Computed values

AgCd5Cl12 (C2/m); r²SCAN+rVV10; effective density of valence states at 300 K: 1.3e+21 per cm³; distance to the next valence band of its spin: 0.01 eV